Crystal; Symmetry; Case; Functional; Remark; Result
zircon-type HfSiO₄; -; H-vacancy pair (Hᵢ–V_O), charge -2, spin 1/2, about C1 symmetry, nucleus: O with 1 Si at 1.62 Å and 2 Hf at 2.17 to 2.19 Å, 3.7 Å from the atom with the most spin; HSE06 hybrid DFT; -; p contribution to the site's PAW-sphere spin magnetisation 0.009 electrons
a-InGaZnO₄ (low density, 5.24 g/cc); -; "Ga atom (bonded to 5 O; to 4 O without the defect; 3.95 Å from the defect) at an O vacancy holding two H (charge 0; as two H on metals; the missing O was bonded to 1 In, 1 Ga and 1 Zn; nearest metals Ga at 1.7 Å, Zn at 1.8 Å, In at 2.7 Å, Zn at 2.8 Å and In at 3.5 Å)"; r2SCAN meta-GGA; "not checked against measurements; a learned potential made the glass; with the core hole its sign may differ"; "Ga 1s binding energy shift in the initial-state approximation, relative to the Ga mean in the pristine film 0.36 eV; Ga 1s BE shift (initial state only, same atom, defective minus pristine) 0.49 eV"
O vacancy in amorphous In–Zn–O with a cation ratio In:Zn of 1:5; -; EF at CBM, ½O₂ as reference state, 150-atom structure no. 3; r2SCAN meta-GGA; "a learned potential made the glass; not checked against measurements; corrected for the glass's own relaxation"; lowest defect formation energy over all sites, charge state +2 1.70 eV
(2×2)-O/Ru(0001) (0.25 ML, hcp hollow); -; Cl atom (bonded to 3 Ru of the surface) of reacted WOCl4 (split into Cl3OW (on O and Ru) and Cl (on Ru)), adsorption density 0.99 nm⁻²; r²SCAN on r²SCAN+rVV10 geometries; other products may be lower; "ground-state q_Bader(Cl) -0.40 e; Bader atomic charge q(Cl) in the core-hole final state, hole charge counted 0.01 e; Bader electrons gained by the adsorbate upon core-hole creation (overestimates the charge transfer) 0.66"
tetragonal P42/nmc Hf₀.₅Zr₀.₅O₂ with Y and Ta substituting 6.25% and 6.25% of the cations, respectively; -; film constrained in plane to the (001) net of the polar phase, biaxially strained by 0%, own lowest-energy orientation, alloy modeled by one Hf₁₄Zr₁₄Y₂Ta₂O₆₄ SQS; DFT (PBEsol); not checked against measurements; orientationally averaged ε∞ 5.33
CH₃C(CH₃)NC(CH₃)N adsorbed on the Al/Ni-terminated NiAl(110) surface; -; -; rev-vdW-DF2; this method missed its lab check; reaction energy to form it from the gases CH₄, NH₃ and H₂ 4.41 eV
HfZrO4; Pc; N on O's site, polar orthorhombic phase, Hf and Zr in alternate (001) planes, charge +1, on the O site with 2 Hf at 2.04 to 2.13 Å and 1 Zr at 2.17 Å; r2SCAN meta-GGA; -; "⟨q_Bader⟩ over 2 O atoms at 4.0 Å from the defect centre -1.34 e; Q_O (Bader, single atom at r = 4.3 Å from the defect centre) -1.33 e; Q_O (Bader, single atom at r = 4.8 Å from the defect centre) -1.33 e"
dissociation of adsorbed MoBr₂ into adsorbed MoBr and Br on Mo(321); -; -; optB88-vdW//rev-vdW-DF2; the same calculation in rev-vdW-DF2 missed its lab check; reaction barrier measured from the adsorbed reactant 0.09 eV
gas-phase protolysis CoCp2 + CH3OH → Co(CH3O)Cp + CpH; -; -; transition-state theory with Eckart tunneling on PBE0-D3(BJ)//ωB97X-D3(BJ); "the same calculation in ωB97M-V missed its lab check on rates; needs a change of spin, so may be far slower"; "log10 of the high-pressure-limit rate constant (cm³ molecule⁻¹ s⁻¹) at 100 °C on the quartet surface -21.6; log10 of the high-pressure-limit rate constant (cm³ molecule⁻¹ s⁻¹) at 200 °C on the quartet surface -19.8; log10 of the high-pressure-limit rate constant (cm³ molecule⁻¹ s⁻¹) at 300 °C on the quartet surface -18.6; log10 of the high-pressure-limit rate constant (cm³ molecule⁻¹ s⁻¹) at 400 °C on the quartet surface -17.7"
hydroxylated m-HfO₂(1̄11) with 2.3 terminal and 2.3 bridging OH groups per nm²; -; band of the antisymmetric C-H stretch of CH3 bonded to O (6 modes per cell) at the reacting site after the step O-H* + Hf(OMe)4 → O-Hf(OMe)3* + MeOH, simulation cell of 1.3 nm²; rev-vdW-DF2; "such values missed their lab check in r2SCAN+rVV10; the product may have lower forms"; intensity-weighted centroid of the harmonic frequencies 2977 cm⁻¹
OH/H-terminated Ge(100)-(2×1) (one of each per dimer, all OH on the same side of the dimer row); -; band of the torsion of OH bonded to Ge (one mode per cell) at the reacting site after the step O-H* + HfCl4 → O-HfCl3* + HCl, simulation cell of 1.3 nm²; r²SCAN+rVV10; the product may have lower forms; "ν̃_harm 376 cm⁻¹; ω_harm (D in place of H) 273 cm⁻¹"
B2 Co3 Zr1; R3̄m, No. 166; r2SCAN-relaxed structure; r²SCAN + SOC; -; "(ρ₀λ)_a, constant mean free path 31.0 ×10⁻¹⁶ Ω m²; ρ₀λ product along c (constant mean free path approximation) 9.24 ×10⁻¹⁶ Ω m²; resistivity × mean free path (constant MFP, based on direction-averaged conductivity) 17.4 ×10⁻¹⁶ Ω m²"
otherwise H-passivated Si(001)-(2 × 1) surface; -; "reaction Ga(C2H5)2* → GaH(C2H5)* + C2H4(g) (β-hydride elimination; the group's β H atom goes to the Ga atom that bore the alkyl) at the two atoms of one dimer (Si-Ga(C2H5)2 and Si-H), simulation cell of area 2.36 nm²"; r²SCAN+rVV10; the saddle covers only part of the step; "saddle-point distance R(H···Ga) of the bond formed in the reaction 1.66 Å; saddle-point distance R(C···H) of the bond broken in the reaction 1.75 Å; Ga-C distance at the transition state (a bond that the reaction breaks, shorter of two) 2.16 Å; Ga-C distance at the transition state (a bond that the reaction breaks, longer of two) 2.29 Å; lower bound on the imaginary frequency of the transition state 638 cm⁻¹"
V_O near the a-HfO₂/a-InGaZnO₄ interface; -; 1.8 Å from interface 2 in a-HfO₂, coordinated by 3 Hf; HISS; "one site in one model; shallow levels aren't counted; the defect moves or rebonds away from this site; a lower structure may be missing"; most stable charge state over the full EF range of the a-InGaZnO₄ bandgap 2 e
homogeneous gas reaction MoO₂Cl₂ + HCHO → Mo(HCOO)(OH)Cl₂ (addition route); -; -; PW6B95-D3(BJ)//ωB97X-D3(BJ); not checked against measurements; TS enthalpy at 298 K vs. separated reactants (triplet path, step 2 of 2) 224.7 kJ mol⁻¹
Si on W's site in free-standing monolayer 2H-WSe2; -; -; r²SCAN+rVV10 + SOC; such values missed their lab check; "(0/+1) donor level above the valence band -0.20 eV; (0/+1) donor level below the conduction band 1.61 eV; vacuum-referenced (+1/0) charge transition level -5.29 eV; (−1/0) acceptor level above the valence band 0.74 eV; (−1/0) acceptor level below the conduction band 0.68 eV; vacuum-referenced (0/-1) charge transition level -4.35 eV"